First-principles data

Sc$_{4}$AlIn$_{3}$O$_{12}$ (scandium aluminum indium oxide) [P$\bar{1}$]; PBEsol; average high-frequency dielectric constant: 4.848; long-wavelength index of refraction (isotropic average): 2.202
Li$_{2}$Al$_{2}$S$_{3}$Se [C2]; r²SCAN+D3(BJ)-ATM; average high-frequency dielectric constant: 4.174; long-wavelength index of refraction (isotropic average): 2.043
KAgC2N2 [C2/m]; PBEsol; average high-frequency dielectric constant: 2.444; long-wavelength index of refraction (isotropic average): 1.563 [experimental value: KAgC2N2 (P-31c): refractive index 1.63 (at 589 nm, along c, 298 K)]
BaSrCa$_{2}$O$_{4}$ (barium strontium calcium oxide) [P4/mmm]; r2SCAN; average high-frequency dielectric constant: 3.651; long-wavelength index of refraction (isotropic average): 1.911; linear birefringence (e-ray index minus o-ray index): 0.000
LaYO$_{3}$ (lanthanum yttrium oxide) [P2/m]; PBEsol; average high-frequency dielectric constant: 4.706; long-wavelength index of refraction (isotropic average): 2.169
ZnCd$_{3}$Te$_{3}$S [Cm]; PBEsol (remark: doubtful); average high-frequency dielectric constant: 8.601; long-wavelength index of refraction (isotropic average): 2.933
CsLaHgBr$_{6}$ (cesium lanthanum mercury bromide) [P312], at 1 GPa; r2SCAN; average high-frequency dielectric constant: 3.282; long-wavelength index of refraction (isotropic average): 1.812; linear birefringence (e-ray index minus o-ray index): -0.107
AgSeO3 [P2_1/m]; PBEsol (remark: doubtful); average high-frequency dielectric constant: 7.735; long-wavelength index of refraction (isotropic average): 2.781
Rb2HfIBr5 [I4mm]; PBEsol; average high-frequency dielectric constant: 3.668; long-wavelength index of refraction (isotropic average): 1.915; linear birefringence (e-ray index minus o-ray index): 0.040
BaCaBiBr (barium calcium bismuth bromide) [R$\bar{3}$m]; r2SCAN; average high-frequency dielectric constant: 5.548; long-wavelength index of refraction (isotropic average): 2.356; linear birefringence (e-ray index minus o-ray index): -0.157
CsBrCl$_{2}$ [P6$_{3}$/mmc]; r2SCAN; average high-frequency dielectric constant: 2.290; long-wavelength index of refraction (isotropic average): 1.513; linear birefringence (e-ray index minus o-ray index): 0.407
CsK$_{2}$Cu$_{3}$As$_{2}$ (cesium potassium copper arsenide) [R$\bar{3}$m]; r2SCAN; average high-frequency dielectric constant: 6.971; long-wavelength index of refraction (isotropic average): 2.640